Computed values

Crystal; Symmetry; Case; Theory; Computed VBM–CBM gap [eV]
Ga2AsBi; I-42d; -; BEEF-vdW; 0.00
In2Zr2Se3S3; Pm; ε_biax = +1% in the (001) plane; GGA-PBEsol; 0.00